DFT results

At the SevenNet-0 (machine-learned potential) level, neutral V<sub>Hf</sub> in Ca<sub>2</sub>HfIr<sub>3</sub> (P6<sub>3</sub>/mmc, no. 194) (vs. pure elements, 36 atoms/cell) shows a formation energy of 3.77 eV. According to r2SCAN meta-GGA, Hf<sub>3</sub>Zr<sub>6</sub>N (Cmc2<sub>1</sub>, no. 36) has a lattice constant a of 9.723 Å, a lattice constant b of 16.95 Å, a lattice constant c of 5.141 Å, a density of 8.601 g/cm³, a mean distance to the nearest neighbour of 2.517 Å and a shortest distance between two atoms of 2.210 Å. At the r2SCAN meta-GGA level, Ca<sub>2</sub>Pd (P-62m, no. 189) shows a density of states within about 0.2 eV of the Fermi level of 0.498 states/eV per atom. At the DFT-LDA level, the Hf<sub>2</sub>IrCo<sub>2</sub> (101) surface (P4/mbm, no. 127) (9.1-Å-thick slab) (remark: doubtful) shows a density of states within about 0.2 eV of the Fermi level of 0.886 states/eV per atom. According to SOGGA, Al<sub>Ge</sub> in LaZn<sub>2</sub>GaGe (Cmme, no. 67) (1 of 6 replaced) has a density of states within about 0.4 eV of the Fermi level of 0.258 states/eV per atom. At the MACE-MPA-0 (machine-learned potential) level, Ba<sub>2</sub>Sc<sub>2</sub>Cu<sub>2</sub>Te<sub>3</sub>Se<sub>3</sub> (Cm, no. 8) shows a shear modulus (Hill average) of 21.06 GPa, a Young's modulus (Hill average) of 53.23 GPa, a highest zone-centre vibration of the computed cell of 215.3 cm⁻¹, an energy of mixing from BaScCuTe3 and BaScCuSe3 in the Cmcm structure of 20.11 meV/atom, a Poisson's ratio (Hill average) of 0.263 and a longitudinal speed of sound in a polycrystal of 3.431 km/s. According to r²SCAN+D3(BJ), neutral V<sub>Sb</sub> in In<sub>4</sub>P<sub>3</sub>Sb (R3m, no. 160) (cell size N<sub>atoms</sub> = 32) (remark: doubtful: the moment doesn't fit the electron count, so bands are partly filled on this k-mesh) has a net spin moment of the cell of 0.556 μB and a largest spin moment on one atom of 0.052 μB. According to MACE-MPA-0 (machine-learned potential), SrRuGa (P4/nmm, no. 129) has a volume of 24.9 Å³ per atom. According to r²SCAN+SOC, Hf2Cu2GeSiBiSb (No. 24) has a calculated band gap of 0.00 eV. At the LAK level, RbNa<sub>2</sub>AsCl<sub>6</sub> (R-3, no. 148) (remark: doubtful: it includes the strain energy of another functional's geometry) shows a formation energy of -1.64 eV per atom. At the r2SCAN meta-GGA level, Cu<sub>Mg</sub> in Li<sub>2</sub>Mg<sub>2</sub>BiAs (P-4m2, no. 115) (1 of 8 replaced) shows a calculated widest gap near the Fermi level of 0.513 eV and a calculated gap between filled and empty levels of 0.000 eV. According to r2SCAN meta-GGA, Mg<sub>Ni</sub> (site 1 of 2) in alpha-NiMoO<sub>4</sub> (C2/m, no. 12) (1 of 4 replaced) has a lattice constant a of 9.591 Å, a lattice constant b of 8.785 Å, a lattice constant c of 7.628 Å, a mean distance from the doped site to its 6 nearest neighbours of 2.047 Å and a change in volume per atom of 0.772 %. According to PET-MAD-S 1.6+D3(BJ) (machine-learned potential), the CsCaBr<sub>3</sub> (100) surface (Cmcm, no. 63) (4.3-Å-thick slab) has a surface energy of 0.32 J/m². At the DFT (PBEsol) level, Ti2Ru5Al3 (P2/m) shows an elastic Debye temperature of 502.5 K. According to mBEEF, Ca4MgS5 (Immm) has a volume of 22.5 Å³ per atom. According to DFT (PBEsol), Hf<sub>Ti</sub> (site 2 of 4) in Ti<sub>4</sub>ZnGa<sub>11</sub> (P4mm, no. 99) (25% Hf substitution) has a density of states within about 0.4 eV of the Fermi level of 0.294 states/eV per atom. According to SCAN+rVV10, Y<sub>4</sub>RuIr (C2/c, no. 15) has a density of states within about 0.4 eV of the Fermi level of 0.760 states/eV per atom. At the PET-MAD-S 1.6 (machine-learned potential) level, the chalcopyrite CuBSe<sub>2</sub> (110) surface (7.4-Å-thick slab) shows a surface energy of 0.30 J/m². At the HISS level, the Y<sub>4</sub>CoAg (100) surface (C2/c, no. 15) (8.1-Å-thick slab) (remark: doubtful: the cells may differ in a second way, such as a distortion that only some of them made, so their differences needn't come from the stated change) shows a work function of 3.19 eV. At the r2SCAN meta-GGA level, neutral V<sub>Te</sub> (next to 1 Cd and 3 Zn) in Mg<sub>2</sub>CdZnTe<sub>4</sub> (R3m, no. 160) (cell size N<sub>atoms</sub> = 32) shows a calculated widest gap near the Fermi level of 1.509 eV and a calculated gap between filled and empty levels of 1.509 eV. At the r²SCAN+D3(BJ) level, V<sub>2</sub>Sn<sub>3</sub>S<sub>10</sub> (C2/m, no. 12) shows a density of states within about 0.4 eV of the Fermi level of 0.271 states/eV per atom, a spin polarisation near the Fermi level of 68.23 % and a largest spin moment on one atom of 1.088 μB. According to r2SCAN meta-GGA, a neutral Ga vacancy (6-fold site) in Ni6ZnGa8 (R-3) (30-atom cell, from the pure elements) has a formation energy of 2.25 eV. At the r2SCAN meta-GGA level, Si substituting for Al in Ti7Al (Fm-3m) (1 in 4) shows a density of states within about 0.4 eV of the Fermi level of 1.362 states/eV per atom. At the DFT (PBEsol) level, O<sub>N</sub> in Sc<sub>3</sub>GeN<sub>2</sub> (P6<sub>3</sub>/mmc, no. 194) (1 of 12 replaced) (remark: doubtful) shows a substitution energy of -2.23 eV.